DFT results

1. SrLa4Pt4 (I4/m), (100) surface, 14.3 Å film: HSE06 hybrid DFT (remark: doubtful: it includes the strain energy of another functional's geometry) surface energy 0.66 J/m2
2. AgZn4 (1 0 1) (I4/mmm), 8.2 Å film: r2SCAN meta-GGA surface energy 0.82 J/m2
3. Mg2CdZnO4 (0 1 0) (Cm), 8.3 Å film: HSE06 hybrid DFT surface energy 1.07 J/m2
4. LaIr2PdAl4 (10-10) (R-3m), 3.7 Å film: BLYP (remark: doubtful: it includes the strain energy of another functional's geometry) surface energy 1.11 J/m2
5. Hg2SiTe4 (I-42m), (101) surface, 11.1 Å film: TM (remark: doubtful: it includes the strain energy of another functional's geometry) surface energy 0.19 J/m2
6. BaTiO3 (barium metatitanate) (C2/m), (1 0 0) facet, 12.9 Å film: DFT (PBEsol) surface energy 0.32 J/m2
7. In2VO5 (0 1 0) (Cmcm), 10.7 Å film: HSE06 hybrid DFT (remark: doubtful: it includes the strain energy of another functional's geometry) surface energy 1.11 J/m2
8. PtAg3 (0 1 0) (C2/m), 7.1 Å film: PET-MAD-S 1.6 (machine-learned potential) surface energy 1.31 J/m2
9. Ga3B2P3Sb2 (11-20) (R3m), 7.5 Å film: MACE-MPA-0 (machine-learned potential) surface energy 0.31 J/m2
10. Na2SrCoO4 (1 0 0) (I-4), 8.5 Å film: DFT (PBEsol) surface energy 0.82 J/m2
11. YAuSi (0 0 1) (Pnma), 7.7 Å film: r2SCAN meta-GGA (remark: doubtful: it includes the strain energy of another functional's geometry) surface energy 1.60 J/m2
12. Mg5Ni (P4/mmm), (110) surface, 4.4 Å film: EAM (force field) surface energy 0.47 J/m2
13. TaMoN2 (P-3m1), (11-20) surface, 8.6 Å film: MACE-MPA-0 (machine-learned potential) surface energy 1.94 J/m2
14. ThCr2Si2-type TbIr2Si2 (1 0 0), 6.1 Å film: DFT (PBEsol) surface energy 2.30 J/m2
15. NiAl5 (1 1 0) (P4/mmm), 7.9 Å film: DFT (PBEsol) surface energy 1.31 J/m2
16. Sr2Ag2In (1 0 0) (C2/c), 10.2 Å film: r²SCAN+D4 (remark: doubtful: it includes the strain energy of another functional's geometry) surface energy 0.65 J/m2
17. HgZn3STe3 (11-20) (P3m1), 10.6 Å film: DFT (PBEsol) surface energy 0.11 J/m2
18. Sc2Sb (1 0 1) (P4/nmm), 7.3 Å film: DFT-LDA (remark: doubtful: it includes the strain energy of another functional's geometry) surface energy 1.57 J/m2
19. CuIrS2 (1 0 0) (C2/m), 5.8 Å film: DFT (PBEsol) (remark: doubtful: the cells may differ in a second way, such as a distortion that only some of them made, so their differences needn't come from the stated change) surface energy 0.91 J/m2
20. Au5Ag2Cu (I4/mmm), (100) surface, 8.0 Å film: DFT (PBEsol) surface energy 1.26 J/m2
21. Ag5Cu (P4/mmm), (110) surface, 8.1 Å film: DFT (PBEsol) surface energy 1.19 J/m2
22. RhSn4 (0 0 1) (I41/acd), 11.6 Å film: HSE06 hybrid DFT (remark: doubtful: it includes the strain energy of another functional's geometry) surface energy 0.60 J/m2
23. CdZn2S2Te (11-20) (P3m1), 6.1 Å film: r²SCAN+D3(BJ) surface energy 0.51 J/m2
24. CaPd2InGa (1 0 0) (P4/nmm), 6.5 Å film: MS-B86bl (remark: doubtful: it includes the strain energy of another functional's geometry) surface energy 0.90 J/m2